Calculations on (CH3)2NNH2* dissociation into N(CH3)2* and NH2* on Ir(111) with 7.8 preadsorbed CO per nm² (1.03 nm² cell) with harmonic transition-state theory on optB88-vdW//rev-vdW-DF2 (remark: the same calculation in rev-vdW-DF2 missed its lab check on clean surfaces' barriers; the layer rearranges into a higher form than its reference, and a lower one may exist; may be too fast, as any rise to the separated fragments isn't counted) yield a log10(k1/s⁻¹), forward step, T = 200 °C of 7.5, a log10(k1/s⁻¹), forward step, T = 300 °C of 8.7 and a log10(k1/s⁻¹), forward step, T = 400 °C of 9.5. Calculations on H atom transfer from adsorbed CH2CHCHCH2 to the Al-terminated Ni2Al3(10-11) surface, leaving CH2CHCHCH* with harmonic transition-state theory on r2SCAN+rVV10//rev-vdW-DF2 (remark: the same calculation in rev-vdW-DF2 missed its lab check on barriers) yield a log10(k1/s⁻¹), forward step, T = 200 °C of -6.2, a log10(k1/s⁻¹), forward step, T = 300 °C of -2.8, a log10(k1/s⁻¹), forward step, T = 400 °C of -0.4, a log₁₀(k_−1/s⁻¹), reverse step, per site with θ = 1 for each reacting adsorbate, T = 300 °C of 0.2 and a log10 of the reaction probability per gas-surface collision at 300 °C of 0.0. Calculations on (CH3)2NNH2* dissociation into N(CH3)2* and NH2* on Rh(111) with 3.0 preadsorbed CH2CHCH2 per nm² (1.01 nm² cell) with harmonic transition-state theory on rev-vdW-DF2 (remark: this method missed its lab check on clean surfaces' barriers; may be too fast, as any rise to the separated fragments isn't counted) yield a log10(k1/s⁻¹), forward step, T = 200 °C of 9.9, a log10(k1/s⁻¹), forward step, T = 300 °C of 10.6 and a log10(k1/s⁻¹), forward step, T = 400 °C of 11.1. Calculations on the reaction CHCHCH* → C2H2* + CH* on Ni/Si-terminated NiSi(010) (axes b < a < c) with harmonic transition-state theory on RPBE//rev-vdW-DF2 (remark: the barrier may be too low, as DFT didn't follow the whole path) yield a log10(k1/s⁻¹), forward step, T = 200 °C of 3.2, a log10(k1/s⁻¹), forward step, T = 300 °C of 4.9, a log10(k1/s⁻¹), forward step, T = 400 °C of 6.1 and a log₁₀(k_−1/s⁻¹), reverse step, per site with θ = 1 for each reacting adsorbate, T = 300 °C of 3.2. With harmonic transition-state theory on rev-vdW-DF2, we obtain for scission of Zr(CH3)Cl3* into ZrCl3* and CH3* on Al-terminated ZrAl3 (110) in the D0₂₃ (ZrAl3-type) structure (remark: this method missed its lab check on barriers; the saddle has no imaginary mode on a rigid slab) a log10(k1/s⁻¹), forward step, T = 200 °C of 7.1, a log10(k1/s⁻¹), forward step, T = 300 °C of 8.3, a log10(k1/s⁻¹), forward step, T = 400 °C of 9.2 and a log₁₀(k_−1/s⁻¹), reverse step, per site with θ = 1 for each reacting adsorbate, T = 300 °C of 11.1. Calculations on the reaction Hf(cyclo[C(CH2)CHCHCHCH])* → Hf* + cyclo[C(CH2)CHCHCHCH]* on Hf/N-terminated HfN(100) with harmonic transition-state theory on optB88-vdW//rev-vdW-DF2 (remark: the same calculation in rev-vdW-DF2 missed its lab check on barriers; DFT didn't follow the whole path) yield a log10(k1/s⁻¹), forward step, T = 200 °C of -3.2, a log10(k1/s⁻¹), forward step, T = 300 °C of -0.4, a log10(k1/s⁻¹), forward step, T = 400 °C of 1.6 and a log₁₀(k_−1/s⁻¹), reverse step, per site with θ = 1 for each reacting adsorbate, T = 300 °C of 7.5. With harmonic transition-state theory on r2SCAN+rVV10//rev-vdW-DF2, we obtain for the reaction Ti(C6H6)2* → Ti(C6H6)* + C6H6* on Si-terminated C54-TiSi2(111) precovered with 1.7 C6H6 per nm² (1.82 nm² cell) (remark: the same calculation in rev-vdW-DF2 missed its lab check on clean surfaces' barriers; the path may rise further; only an estimate, as no saddle converged; may be too fast, as any rise to the separated fragments isn't counted) a log10(k1/s⁻¹), forward step, T = 200 °C of 5.9, a log10(k1/s⁻¹), forward step, T = 300 °C of 7.2 and a log10(k1/s⁻¹), forward step, T = 400 °C of 8.2. With harmonic transition-state theory on RPBE//rev-vdW-DF2, we obtain for the reaction Si2H6* → 2 SiH3* on Mo(321) precovered with 6.3 Br per nm² (1.11 nm² cell) (remark: an adsorbed state may be short-lived; it may split as it lands; the barrier may be far too high, as the path may not begin at the reactant's lowest pose; the layer rearranges into a higher form than its reference, and a lower one may exist; only an estimate, as no saddle converged; the reactant is unbound in this method, so this means little) a log10(k1/s⁻¹), forward step, T = 200 °C of 6.8, a log10(k1/s⁻¹), forward step, T = 300 °C of 8.0 and a log10(k1/s⁻¹), forward step, T = 400 °C of 8.8. Calculations on the reaction Ni(iPr-dad)2* → Ni(CH3CH(CH3)NCHCHNC(CH3)CH3)(iPr-dad)* + H* on Al/Ni-terminated NiAl(110) precovered with 7.3 CH3 per nm² (1.64 nm² cell, iPr-dad: 1,4-diisopropyl-1,4-diazabutadiene) with harmonic transition-state theory on rev-vdW-DF2 (remark: this method missed its lab check on clean surfaces' barriers; the barrier may be too high, as the path starts above the reactants' lowest state; may be too fast, as any rise to the separated fragments isn't counted) yield a log10(k1/s⁻¹), forward step, T = 200 °C of 0.5, a log10(k1/s⁻¹), forward step, T = 300 °C of 2.6, a log10(k1/s⁻¹), forward step, T = 400 °C of 4.0 and a log10 of the reactive sticking coefficient at 300 °C, neglecting site blocking by the layer of -9.8. Calculations on the reaction CH3CH2OH* → CH3CHOH* + H* on Ru(0001) precovered with 11.8 F per nm² (1.02 nm² cell) with harmonic transition-state theory on optB88-vdW//rev-vdW-DF2 (remark: the same calculation in rev-vdW-DF2 missed its lab check on clean surfaces' barriers) yield a log10(k1/s⁻¹), forward step, T = 200 °C of -6.8, a log10(k1/s⁻¹), forward step, T = 300 °C of -3.5 and a log10(k1/s⁻¹), forward step, T = 400 °C of -1.1. With harmonic transition-state theory on RPBE//rev-vdW-DF2, we obtain for cyclo[C(CH3)(SiH2)CHCHCHCH]* → cyclo[C(CH3)(SiH)CHCHCHCH]* + H* on the Si-terminated HfSi(210) surface (b < c < a setting) a log10(k1/s⁻¹), forward step, T = 200 °C of 13.0, a log10(k1/s⁻¹), forward step, T = 300 °C of 13.1, a log10(k1/s⁻¹), forward step, T = 400 °C of 13.1 and a log₁₀(k_−1/s⁻¹), reverse step, per site with θ = 1 for each reacting adsorbate, T = 300 °C of 9.8. With harmonic transition-state theory on r2SCAN+rVV10//rev-vdW-DF2, we obtain for CH3NCH* → CH3N* + CH* on Si/Ti-terminated Ti5Si3(0001) (remark: the same calculation in rev-vdW-DF2 missed its lab check on barriers; run without spin, with rev-vdW-DF2's change with spin added; the program warned about an electronic state) a log10(k1/s⁻¹), forward step, T = 200 °C of 2.0, a log10(k1/s⁻¹), forward step, T = 300 °C of 4.0, a log10(k1/s⁻¹), forward step, T = 400 °C of 5.4 and a log₁₀(k_−1/s⁻¹), reverse step, per site with θ = 1 for each reacting adsorbate, T = 300 °C of -8.3.